Ge₃S₂I₂ [C2/m], two-dimensional structure, 1-layer by GAM => calculated band gap 1.47 eV
BaCuAs [P2₁3], (001) slab, thickness t = 9.9 Å by HSEsol => electron affinity 1.89 eV
Mn₂Fe₂Pt₄Ni₅ [Cm] by PET-OMat-S (machine-learned potential) => bulk modulus 173 GPa
Fe3Pd5 [P4/mmm], (110) surface, 9.6 Å film by HSE06 hybrid DFT => calculated band gap 0.00 eV
Cd₂ZnS₃ [P6₃mc], substitutional Hg on the Zn site, 1 of 6 replaced by LAK (remark: doubtful: it includes the strain energy of another functional's geometry) => substitution energy 1.80 eV
Sn₂GeSeTe₂ [P3m1] by HSE06 hybrid DFT => calculated widest gap near the Fermi level 0.571 eV, calculated gap between filled and empty levels 0.571 eV
Cd₂Zn₂Se₃Te [Pm], substitutional Tl on the Cd site (next to 4 Se), x_Tl = 25% by r2SCAN meta-GGA => lattice constant a 7.132 Å, lattice constant b 4.270 Å, lattice constant c 7.347 Å, mean distance from the doped site to its 4 nearest neighbours 2.826 Å, change in volume per atom 2.935 %
Hf3Co2Zn3 [P31m], neutral N interstitial, 24-atom cell by TM => density of states within about 0.4 eV of the Fermi level 0.649 states/eV per atom
CsB₃H₈ [Cmcm], neutral B-site vacancy (5-fold site), 72-atom supercell by DFT-LDA => net spin moment of the cell 1 μB, largest spin moment on one atom 0.463 μB
YSc2N3 [P21/m], (100) surface, 5.6 Å film by MACE-MPA-0 (machine-learned potential) => surface energy 2.51 J/m2
HfTe₃Se [Ama2] by PET-OMAD-S (machine-learned potential) => bulk modulus 32 GPa
double perovskite Ca₂FeSbO₆, neutral Sb on the Fe site, 40-atom supercell by DSH (remark: not the ground state) => calculated gap between filled and empty levels 1.862 eV, net spin moment of the cell 13 μB, largest spin moment on one atom 4.398 μB
K₂Mo₃As₃ [P6̄m2], substitutional Ge on the As site (site 1 of 2), 1 of 12 replaced by r2SCAN meta-GGA => substitution energy 1.23 eV
CsNaHgTe₂ [I4̄m2], neutral Te on the Hg site, vs. pure elements, 45 atoms/cell by GGA-PBEsol => formation energy 1.12 eV
Au₃Al₃SeS₅ [Cm] by MACE-MPA-0 (machine-learned potential) => volume 20.4 Å³/atom
In₈Sn₃ [C2/m], (100) slab, thickness t = 15.3 Å by MACE-MPA-0 (machine-learned potential) => surface energy 0.33 J/m2
In₇GaSe₈, neutral In-site vacancy (site 1 of 3) in a sheet, vs. pure elements, 32 atoms/cell by r2SCAN+D3(BJ)-ATM (remark: doubtful: it includes the strain energy of another functional's geometry) => formation energy 3.33 eV
Sc₂Au₄ZnGa [R3̄m], (101̄0) slab, thickness t = 5.3 Å by r2SCAN+SOC => work function 4.43 eV
BeCuGaSe₃ [Cm], (010) slab, thickness t = 3.8 Å by PET-OMAD-S+D3(BJ) (machine-learned potential) => surface energy 0.64 J/m2
Y₃PtPd₂In₃ [P6̄2m] by HSE06 hybrid DFT => calculated band gap 0.00 eV
InAl₂P₂As [Imm2] by GGA-PBEsol => bulk modulus 75 GPa
Ta3V2Pd [Cmmm] by HSE06 hybrid DFT => calculated band gap 0.00 eV
Ti3Fe2Pd [P4/mmm], (110) surface, 4.1 Å film by GGA-PBEsol => calculated band gap 0.00 eV
CdO [Pm-3n], (111) surface, 3.6 Å film by DFT-LDA (remark: doubtful: it includes the strain energy of another functional's geometry) => surface energy 0.59 J/m2 [experimental value: CdO (Fm-3m): mean surface energy 0.5 J/m² (rough surface enthalpy from heat of dissolution of powder, heat of solution calorimetry)]
TiCrAlC [P6̄m2], (112̄0) slab, thickness t = 4.4 Å by r2SCAN meta-GGA => surface energy 2.45 J/m2
Pd₄Sn [Fdd2], (100) slab, thickness t = 7.2 Å by r2SCAN meta-GGA (remark: doubtful: the cells may differ in a second way, such as a distortion that only some of them made, so their differences needn't come from the stated change) => surface energy 1.09 J/m2
KBiSe₂ [R3m], (112̄0) slab, thickness t = 4.2 Å by r2SCAN meta-GGA => ionization potential 4.74 eV
Sc4CPb2 [I4/mmm] by r2SCAN meta-GGA => lattice constant a 4.478 Å, lattice constant c 15.07 Å, density 6.659 g/cm³, mean distance to the nearest neighbour 2.489 Å, mean distance from Pb to its 9 nearest neighbours 3.137 Å
KNi₂TeSe [Cmcm] by r2SCAN meta-GGA => formation energy -0.52 eV/atom
NiAg3In6 [P3m1], neutral In vacancy (next to 2 Ag, 6 In and 3 Ni), 30-atom cell, from the pure elements by GGA-PBEsol (remark: doubtful) => formation energy 0.05 eV
CsKNiCl5 [Imm2] by DFT-LDA => formation energy -1.46 eV/atom
Ca3MgO4 [Cmmm] by vdW-DF-cx => volume 12.8 Å³/atom